DFT results

Q: What does r²SCAN+rVV10 give for a shorted metal-insulator-metal capacitor with RhAl(110) electrodes and a wurtzite AlN(0001) dielectric (8 cation planes thick, CsCl-type RhAl strained to fit the film, abrupt single-domain model, polarized from bottom to top, with one N vacancy in the outermost layer at the bottom interface, one per 83 Å², neutral cell) (remark: not checked against measurements; the electrode is strained by up to 6.4%; an electrode reconstructed)?
A: The relaxed vacancy–Rh nearest-neighbor distance is 1.56 Å, the relaxed vacancy–N nearest-neighbor distance is 2.89 Å and the relaxed vacancy–Al nearest-neighbor distance is 1.70 Å.